DFT results

## initially bare Mo(110), then modified (added N: 7.2 per nm²), recoil ejection of N from the surface, kick along the outward normal to the N atom, which has 3 N-Mo bonds to the surface and is outermost, 0.84 nm² cell at 0 K, one trajectory after a recoil of 6.784 eV
r²SCAN molecular dynamics results
peak magnitude of the restoring force acting on the N recoil: 6.37 eV/Å
outward z-displacement of N at max. force: 0.71 Å
polar ejection angle θ as the N clears the surface: 17 °
parallel kinetic energy E∥ of N on clearing the surface: 0.02 eV
kinetic energy Ek of the slab as the nitrogen atom comes free of the surface: 0.25 eV
largest slab-atom displacement at the moment the ejected N comes clear: 0.26 Å